First-principles data

[r²SCAN+rVV10] bare Pt(111) slab, O atom (in C4H10AlO; bonded to C and Al, and to Pt of the surface) of the adsorbed product of the step AlMe2(OiPr) → AlMe(OiPr)* + Me*, coverage = 0.94/nm2 (remark: the program warned about the relaxation's electronic state; the product may have lower forms): d(O–C) = 1.44 Å, d(O–Al) = 1.79 Å, O–Pt bond length to the surface = 2.21 Å, height relative to the topmost heavy atom of the surface before adsorption = 2.3 Å
[r²SCAN+rVV10] OH-terminated α-cristobalite SiO2(101) bearing 4.9 single Si–OH groups per square nanometer, O atom (in C8H24N4O3Ta; bonded to C, O and Ta) of the adsorbed product of the step O-Ta(NMe2)4* + O3 → O-Ta(NMe2)3(NMeCH2-OOOH)* (earlier: Ta(NMe2)5 binds at O-H and loses NMe2 as HNMe2), coverage = 0.61/nm2 (remark: the product may have lower forms): d(O–C) = 1.47 Å, O–O bond length = 1.47 Å, d(O–Ta) = 2.45 Å, height relative to the topmost heavy atom of the surface before adsorption = 2.3 Å
[r²SCAN+rVV10] hydroxylated anatase TiO2(001), with 4.7 terminal OH per nm², O atom (bonded to C, and to Ti of the surface) of intact adsorbed butanal, coverage 0.78 per nm² (remark: the real surface's full reconstruction is left out; at best metastable, as a reacted form is lower; a bond of the surface opens): d(O–C) = 1.38 Å, O–Ti bond length to the surface = 1.86 Å, height relative to the topmost heavy atom of the surface before adsorption = -0.6 Å
[r²SCAN+rVV10] (0001)-oriented wurtzite-phase ZnO, surface-hydroxylated to 5.6 bridging OH groups/nm², O atom (bonded to C; accepting an H bond from O) of intact adsorbed acetylacetone (enol), coverage = 0.92/nm2 (remark: the slab has an unscreened polarization field; at best metastable, as a reacted form is lower; a bond of the surface opens): d(O–C) = 1.28 Å, H···A contact length of the accepted hydrogen bond (D = O) = 1.60 Å, height relative to the topmost heavy atom of the surface before adsorption = 1.0 Å
[r²SCAN+rVV10] bare Cu(111) slab, O atom (bonded to C and Al, and to Cu of the surface; one of 2 alike) of intact adsorbed Al(OMe)3, coverage = 1.14/nm2: d(O–C) = 1.42 Å, d(O–Al) = 1.77 Å, O–Cu bond length to the surface = 2.10 Å, height relative to the topmost heavy atom of the surface before adsorption = 2.2 Å
[r²SCAN+rVV10] C-type (bixbyite) In2O3(111) without adsorbates, O atom (in CHO2; bonded to C, and to In of the surface; one of 2 alike) of reacted HCOOH (split into CHO2 (on In) and H (on O)), coverage = 0.56/nm2 (remark: other products may be lower): d(O–C) = 1.26 Å, O–In bond length to the surface = 2.24 Å, height relative to the topmost heavy atom of the surface before adsorption = 0.9 Å
[PBEsol at r²SCAN's lattice] 4H-silicon carbide, scandium-oxygen pair (Sc(Si)–O(i)), 4H, q = 0, Cs symmetry: O–C bond length at the defect = 1.368 Å
[r²SCAN+rVV10] hydroxylated α-Al2O3(0001), with 15.3 bridging OH per nm², O atom (in a molecule with no bond to the surface; bonded to C; accepting 2 H bonds from O) of intact adsorbed EtCOOH, coverage 0.73 per nm²: d(O–C) = 1.23 Å, shortest d(H···A) of the accepted O–H···A hydrogen bonds = 1.97 Å, height relative to the topmost heavy atom of the surface before adsorption = 2.5 Å
[r²SCAN+rVV10] bare Co(0001), O atom (in C5MoO5; bonded to C, and to Co of the surface; one of 2 alike) of the adsorbed product of the step Mo(CO)6 → Mo(CO)5* + CO*, coverage 1.19 per nm² (remark: the product may have lower forms): d(O–C) = 1.22 Å, O–Co bond length to the surface = 2.07 Å, height relative to the topmost heavy atom of the surface before adsorption = 2.1 Å
[r²SCAN+rVV10] bare (010) surface of NiSi (space group Pnma, b < a and b < c), O atom (bonded to C and Si, and to Ni of the surface) of intact adsorbed Si(OEt)4, coverage = 0.44/nm2 (remark: the thin slab distorts; the surface is metastable, as it has a lower form): d(O–C) = 1.46 Å, d(O–Si) = 1.62 Å, O–Ni bond length to the surface = 2.21 Å, height relative to the topmost heavy atom of the surface before adsorption = 2.2 Å
[r²SCAN+rVV10] hydroxylated monoclinic ZrO2(-111) surface (4.5 bridging OH/nm²), O atom (bonded to C, and to Zr of the surface) of intact adsorbed W(CO)6, coverage = 0.75/nm2: d(O–C) = 1.15 Å, O–Zr bond length to the surface = 2.61 Å, height relative to the topmost heavy atom of the surface before adsorption = 0.9 Å
[r²SCAN+rVV10] bare Al(111) slab, O atom (in CO; bonded to C) of the adsorbed product of the step CoCp(CO)2 → Co(C5H5)(CO)* + CO*, coverage = 0.91/nm2 (remark: the product may have lower forms): d(O–C) = 1.15 Å, height relative to the topmost heavy atom of the surface before adsorption = 3.2 Å